DFT results

Al3Cu2Y (space group P6/mmm) | r2SCAN+SOC | DOS within ~0.4 eV of E_F: 0.252 states/eV per atom
G-phase Al16Ni7Ti6, neutral Ni antisite on the Al site (12-fold site), 29-atom cell | PBEsol | DOS within ~0.4 eV of E_F: 0.474 states/eV per atom
Al6NiRu3 (space group Amm2) | r2SCAN-L | DOS within ~0.4 eV of E_F: 0.336 states/eV per atom
Al2As3Ga6N5 (space group P1), neutral Al monovacancy (next to 2 N), 32-atom cell | SOGGA | DOS within ~0.4 eV of E_F: 0.104 states/eV per atom
Ti4Co7Ge6 (space group Im-3m) | r2SCAN+rVV10 | DOS within ~0.4 eV of E_F: 0.729 states/eV per atom
AgAu2CaZn2 (space group P-3m1), Ga at the Zn position, 1 in 12 | r2SCAN | DOS within ~0.4 eV of E_F: 0.346 states/eV per atom
CaNi2P4 (space group Fddd) | WC | DOS within ~0.4 eV of E_F: 0.386 states/eV per atom
PtCu8 (space group I4/mmm), neutral Cu vacancy (next to 11 Cu and 1 Pt), 27-atom cell | r2SCAN | DOS within ~0.4 eV of E_F: 0.310 states/eV per atom